Crystal & Space group & Case & Functional & Result & measured \\
\hline
Ge1 Mo1 Si7 W3 & Amm2, no. 38 & neutral Mo antisite on the W site (next to 10 Si), 24-atom cell, chemical potentials of the pure elements & MACE-MPA-0 (machine-learned potential) & defect formation energy -0.44 eV & - \\
Ge1 Si5 & P2/m, no. 10 & - & GFN1-xTB (tight binding) & volume 22.3 Å³/atom & - \\
Hf3CN2 & Immm & (001) surface, 9.6 Å film & r²SCAN & calculated band gap 0.00 eV & - \\
Cd1 Mg1 Se2 & P3m1, no. 156 & neutral Se antisite on the Mg site, 36-atom cell, chemical potentials of the pure elements & PET-OMat-S+D3(BJ) (machine-learned potential) & defect formation energy 4.12 eV & - \\
Al4 As1 P2 Sb1 & R3m, no. 160 & - & r²SCAN+rVV10 & energy of formation -0.52 eV/atom & - \\
rutile titanium dioxide & - & P-for-O substitution, 1/16 substitution & PBE0 & calculated widest gap near the Fermi level 2.557 eV; calculated gap between filled and empty levels 2.557 eV; largest spin moment on one atom 0.377 μB & undoped TiO2 (rutile, P42/mnm): band gap = 3.0 eV (bulk) \\
Mg1 S1 Se1 Zn1(11$\bar{2}$0) surface & P3m1, no. 156 & 4.0-Å-thick slab & GGA-PBEsol & surface energy 0.36 J/m2 & - \\
nickel monoboride(001) surface & Cmcm, no. 63 & 5.9-Å-thick slab & DFT-LDA & density of states within about 0.2 eV of the Fermi level 0.324 states/eV per atom & - \\